DFT results

1. In<sub>2</sub>GaAlAs<sub>4</sub> (P3m1, no. 156): DFT (PBEsol) average volume per atom 25.5 Å3/atom
2. In<sub>2</sub>SbAs (P-4m2, no. 115), P-4m2 order with 67% unlike pairs: PET-OMat-S (machine-learned potential) average volume per atom 33.0 Å3/atom
3. Zn2SeTe (P-4m2), +2% uniaxial strain along [110]: DFT (PBE) average volume per atom 26.7 Å3/atom
4. InGa2As2Bi (P3m1): DFT (PBEsol) average volume per atom 27.4 Å3/atom